Computed values

compound & system & functional & remark & result \\
\hline
a shorted capacitor of tetragonal (P4mm) KNbO3 (001) between Co-ended CoAl(001) electrodes & 17 cation planes thick, ending in KO, CsCl-type CoAl strained to fit the film, abrupt single-domain model, planes counted from the interface that the polarization points away from & r2SCAN+rVV10 & not checked against measurements & DOS at the Fermi level in cation layer 7 1.7e-06 per eV per cation; DOS at the Fermi level in cation layer 8 2.7e-05 per eV per cation; DOS at the Fermi level in cation layer 9 8.1e-07 per eV per cation; DOS at the Fermi level in cation layer 10 8.2e-05 per eV per cation; DOS at the Fermi level in cation layer 11 3.9e-06 per eV per cation; DOS at the Fermi level in cation layer 12 0.00052 per eV per cation \\
aqueous [AuCl(H2O)] & linear, singlet & B3LYP-D4/C-PCM with no outer waters & - & max. harmonic vib. freq. 3785 cm^-1 \\